AuGa5Te8 (P-42m)
functional: HSE06
energy of formation: -0.4 eV per atom

Cs2VF2Br4 (I4/mmm)
functional: HSE06
energy of formation: -2.1 eV per atom

NiI3 (R-3), 2D sheet, 1 monolayer
functional: r2SCAN+rVV10
energy of formation: -0.4 eV per atom

InAl5Sb2As4 (Pm)
functional: r²SCAN
energy of formation: -0.4 eV per atom